Calculated properties

Cd₂Zn₅Te₇ (P1), Hg_Zn center (site 2 of 5), 1 of 10 replaced | AM05 (remark: doubtful: it includes the strain energy of another functional's geometry) | substitution energy: 0.51 eV